Calculated properties

[r²SCAN+rVV10] ferrous thiocyanate (C2/m, no. 12): magnetic moment = 0.00 μB per atom
[r²SCAN+rVV10] PtV₂Se₆ (C2/m, no. 12): magnetic moment = 0.00 μB per atom
[r²SCAN] Hf4FeIr3 (I4/mmm): magnetic moment = 0.23 μB per atom
[r²SCAN] AgMn(PO₄)₂ (C2/m, no. 12): magnetic moment = 0.00 μB per atom
[r²SCAN+rVV10] BaSr₂Zn₂Si₂ (R3̄m, no. 166): magnetic moment = 0.04 μB per atom
[r²SCAN] Mn₃Co₄Si (I4/mmm, no. 139): magnetic moment = 1.62 μB per atom
[r²SCAN] Ca₂MnNbO₆ (P2₁/c, no. 14): magnetic moment = 0.00 μB per atom
[r²SCAN] AgAu₂F₈ (P2₁/c, no. 14): magnetic moment = 0.09 μB per atom